According to r²SCAN, an extra S atom in amorphous Ti35Al15N50 (mean over cells, at the most stable site) (remark: a most stable site has a host atom moved to another place, and a lower one may have been missed; a learned potential made the glass) has a shortest S–host distance of 2.33 Å and a number of host atoms coordinating S of 5.3.